DFT results

r2SCAN predicts that an As-for-N substitution in β-Si$_{3}$N$_{4}$ (P6$_{3}$/m) (Wyckoff position 6h, coordinated by 3 Si at 1.74 Å on average) has a Q$_{Bader}$(As), q = +2 of -0.49 e, a Q$_{Bader}$(As), q = 0 of -1.82 e and a Q$_{Bader}$(As), q = -2 of -1.80 e.
r²SCAN-D4//PBE0-D3(BJ) predicts that the gas-phase reaction Ba(MeCp)2 → Ba(MeCp) + MeCp (remark: not checked against measurements) has a reaction enthalpy for bond cleavage at 298 K of 344.5 kJ/mol.
LAK on r²SCAN geometries predicts that a Ga atom (neighbours O at 1.84, 1.85 and 1.85 Å; nearest metal Zn at 3.13 Å; 1.65 Å from the defect) with the most spin in its sphere at an O vacancy (charge +1; the missing O was bonded to 2 Ga and 1 Zn; nearest metals Ga at 1.6 Å, Ga at 1.9 Å, Zn at 2.2 Å, Zn at 3.0 Å and Zn at 3.4 Å) in amorphous Ga-Zn oxide (Ga:Zn = 1:5) (remark: not checked against measurements; a learned potential made the glass; the structure isn't a minimum in HSE06; the isotropic part lacks core polarization; this form is never the stable one in HSE06) has an isotropic hyperfine parameter for ⁶⁹Ga of 1065 MHz, a ⁶⁹Ga hyperfine tensor eigenvalue closest to zero of 1000 MHz, a ⁶⁹Ga HFC tensor principal value of intermediate magnitude of 1004 MHz and a ⁶⁹Ga HFC tensor principal value of greatest magnitude of 1190 MHz.
binary-encounter-Bethe (BEB) theory on Hartree-Fock orbitals with an ωB97M-V threshold predicts that gaseous Ti(OMe) (name: methoxotitanium) (remark: not checked against measurements; Hartree-Fock's electronic state may differ from DFT's; a ground state's spin is unsure) has a total electron-impact ionization cross section at the peak of 8.93 Å² and an E(σ$_{max}$) for electron-impact ionization of 70 eV.
RPBE on rescaled rev-vdW-DF2 geometries gives substitutional O at the Al site 2.1 Å below the Al/Co-terminated CoAl(110) surface (oxygen relaxes away from the ideal site) (remark: the same calculation in rev-vdW-DF2 missed its lab check on pure metals) a substitution energy of O for Al (O referenced to gas-phase H$_{2}$O minus H$_{2}$, Al to solid Al) of 4.09 eV and a segregation energy E$_{seg}$ with respect to the same type of site at a depth of 4.1 Å (negative if this site is favoured) of -0.64 eV.
PBEsol ΔSCF on r²SCAN+rVV10 geometries gives a C atom (bonded to 3 H and B; one of 3 alike) of gaseous trimethylborane (BMe3) (isolated molecule) a binding energy E$_{b}$ of the carbon 1s level with respect to the vacuum level on a scale anchored to one measured peak of 289.94 eV and a C 1s binding energy shift relative to C bonded to 4 H in gas-phase CH$_{4}$ of -0.90 eV.
HSE06 gives an O vacancy with added Cl near the interface of amorphous SiO2 on amorphous InGaZnO4 (1.3 Å into the amorphous InGaZnO4 from interface 1) (remark: one site in one model; not checked against measurements) a detachment energy of chlorine as a free atom, with the charge state staying at +1 of 3.92 eV.
ωB97M-V//r²SCAN+rVV10 gives the reaction C3H9OSi* + H2 → C3H10OSi + H* at a full inhibitor layer of (dimethylamino)trimethylsilane (bound by SiMe3(NMe2) + H* → SiC3H9* + C2H7N; 2.7 per nm²) on amorphous WO$_{3}$ with an OH density of 4.1 nm⁻², as a model of native W oxide (1.46 nm² supercell) (remark: r2SCAN+rVV10 missed its lab check on layers' densities and losses; one patch of a glass that a learned potential made) an activation barrier from the adsorbed state of 2.49 eV, an apparent activation energy relative to the separated reactants of 2.39 eV, an E(adsorbed products) − E(separated reactants) of 1.42 eV, an overall energy change of reaction from isolated reactants to isolated products of 1.77 eV and a desorption energy E$_{des}$ of the gas-phase product of 0.35 eV.